Calculated properties

rhombohedral Co4GeSi3 (R3), +1.5% (0001) biaxial strain; PBE; volume: 11.5 Å³ per atom
BiSbS3 (C2/m); HSE06@PBE; calculated band gap: 1.06 eV
orthorhombic MnCo2Pd (Pmm2), in the MnCo2Ni lattice; PBE; density of states within about 0.2 eV of the Fermi level: 1.402 states/eV per atom; mean Fermi velocity: 1.901 10⁵ m/s; spin polarisation near the Fermi level: 26.27 %; largest spin moment on one atom: 2.075 μB
rhombohedral LaSbSc2O6 (R32), at 4 GPa; r2SCAN; hole mass (harmonic mean over directions): 1.450 m_e
cubic molybdenum monocarbide (Fm-3m); AM05; density of states within about 0.2 eV of the Fermi level: 0.611 states/eV per atom
trigonal InGaP2 (P3m1), ordering with P3m1 symmetry, 38% of pairs unlike; GFN1-xTB (tight binding); volume: 24.1 Å³ per atom
B2 MgAg (Pm-3m), -0.75% biaxial strain in the (111) plane; vdW-DF-C09; density of states within about 0.2 eV of the Fermi level: 0.281 states/eV per atom; mean Fermi velocity: 13.05 10⁵ m/s; energy relative to the unstrained cell: 1.342 meV/atom; mean in-plane stress, positive in tension: -1.583 GPa
trigonal Cu2ZnSiO4 (P-3m1); PBEsol; density of states within about 0.2 eV of the Fermi level: 0.365 states/eV per atom; largest spin moment on one atom: 0.002 μB
8H-zinc monosulfide (P63mc), (0001) in-plane biaxial strain of +1.6%, no out-of-plane cell relaxation; PBE; hole mass (harmonic mean over directions): 0.367 m_e; energy relative to the unstrained cell: 4.561 meV/atom; mean in-plane stress, positive in tension: 2.467 GPa [expt.: unstrained ZnS (phase not stated): hole mass 0.59 m_e]
monoclinic Ga5AlN5P (Cm); PBE; volume: 12.9 Å³ per atom
orthorhombic Ti2NbTa2C5 (Imm2); PET-OMAD-S (machine-learned potential); volume: 10.6 Å³ per atom
monoclinic FePt3B4 (Pm); PET-OMat-S (machine-learned potential); bulk modulus: 242 GPa
rhombohedral ScB2N3 (R-3c); LDA (remark: doubtful: it includes the strain energy of another functional's geometry); energy of formation: -1.31 eV per atom
Y2LuScO6 (P3m1), P3m1 order with 40% unlike pairs; PBE; volume: 12.9 Å³ per atom
orthorhombic Mg3ZnS3Se (Pmm2), -2% (001) biaxial strain; HSE06@PBE; calculated smallest direct gap: 3.611 eV
trigonal HgCdS2 (P3m1); Stillinger-Weber (force field); volume: 25.0 Å³ per atom